AM05 predicts that RbLaTi2S6 in P4/mmm has a calculated band gap of 0.00 eV.
r²SCAN predicts that WMnZn in Ama2, No. 40 has a density of states within about 0.4 eV of the Fermi level of 0.852 states/eV per atom.
PET-OMat-S (machine-learned potential) gives W$_2$VN$_3$ in P$\bar{6}$, No. 174 a volume of 10.5 Å³/atom.
SevenNet-0 (machine-learned potential) gives Ba$_2$LaAsO$_6$ in Fm$\bar{3}$m, No. 225 (remark: without LO-TO splitting) a top optical phonon of 696 cm-1.
r²SCAN gives Mg$_4$Cd$_3$O$_7$ in R$\bar{3}$m, No. 166 a mean electron mass of 0.29 m_e.
PBEsol gives a sheet of GeSe (-1% biaxial strain in its plane) a mean distance to the nearest neighbour of 2.507 Å, a height between the outermost atoms of 2.668 Å, a shortest distance from Se to its first shell of neighbours of 2.507 Å and a longest distance from Se to its first shell of neighbours of 2.939 Å.
PBE predicts that TiNiSi2 in P4/mmm (+0.75% biaxial strain in the (010) plane) has a density of states within about 0.2 eV of the Fermi level of 0.495 states/eV per atom and a mean Fermi velocity of 4.165 10⁵ m/s.
PBE gives TaHf$_2$C$_3$ in Immm, No. 71 a volume of 12.0 Å³/atom.
PET-MAD-S 1.6+D3(BJ) (machine-learned potential) gives ordered SnS$_{1.75}$Se$_{0.25}$ in P3m1, No. 156 an energy of formation of -0.57 eV/atom.
r²SCAN predicts that ZrC (zirconium monocarbide) in P$\bar{6}$m2, No. 187 has a density of 6.305 g/cm³, a mean distance to the nearest neighbour of 2.391 Å, a lattice constant a of 3.272 Å, a lattice constant c of 2.932 Å and a shortest distance from Zr to another atom of 2.391 Å. When ZrC (fcc, Fm-3m) is measured, the density is 6.7 g/cm³.
vdW-DF-C09 gives ordered Sn$_{0.25}$Ge$_{0.5}$Si$_{0.25}$O$_2$ in Imm2, No. 44 (remark: doubtful: it includes the strain energy of another functional's geometry) an energy of formation of -2.08 eV/atom.
rev-vdW-DF2 gives Hf2Si3Ge5 in I-4m2 an energy of formation of 0.33 eV/atom.